First-principles data

With r²SCAN, we obtain for a neutral oxygen vacancy (V(O)) in Ba₈AcZn₃Ta₆O₂₇ [P-31m] a M_tot(with vacancy) − M_tot(pristine) of 1.88 Bohr magnetons.
With r²SCAN, we obtain for WSi₂O₇ [P4bm] a mass density of 3.89 g cm⁻³, a decomposition energy ΔE_d (compound minus competing phases) of 42 meV atom⁻¹ and an atomization energy per atom of 6.41 eV atom⁻¹.
With r²SCAN+rVV10, we obtain for PdPtSb₂Se₂ [P2₁] a theoretical bandgap of 0.00 eV.
With r²SCAN+rVV10, we obtain for NiAuBi₃ [P2₁/m] a mass density of 12.01 g cm⁻³, a decomposition energy ΔE_d (compound minus competing phases) of 14 meV atom⁻¹, an atomization energy per atom of 3.26 eV atom⁻¹ and an electronic density of states at the Fermi level N(E_F) of 0.42 per eV per atom.
With r²SCAN, we obtain for the Mo₂SiO₆ (310) surface [Pbcn] a surface energy of 1.57 J/m².
With r²SCAN+D4, we obtain for α-VTeO₄ [P2₁/c] a shear modulus G of 33 GPa and a Young's modulus (Y) of 79 GPa.
With the study of doping limits (r²SCAN, against HSE06's band edges), we obtain for Ag₄Hg₄V₃O₁₂(AsO₄) [P2] an n-type doping limit below the conduction band minimum of 1.07 eV.
Calculations on a neutral vanadium vacancy (Vac(V)) in zircon-type BiVO₄ (in the vanadium-rich limit) with r²SCANh yield a formation enthalpy of 11.77 eV.
Calculations on NaPaO₃ [P4/nmm] with r²SCAN+rVV10 yield a heat of formation of -3.28 eV atom⁻¹.
With HSE06, we obtain for Bi₁₅CuTi₁₅MoO₅₆ [C2] a theoretical bandgap of 1.80 eV.
With HSE06+D3, we obtain for RbNaLiAlAs₂ [Pbcm] a magnetization M of 0.00 Bohr magnetons per atom.
Calculations on YTaC₂ [Pnma] with r²SCAN yield a mass density of 8.79 g cm⁻³, a decomposition energy ΔE_d (compound minus competing phases) of 33 meV atom⁻¹, an atomization energy per atom of 7.43 eV atom⁻¹ and an electronic density of states at the Fermi level N(E_F) of 0.24 per eV per atom.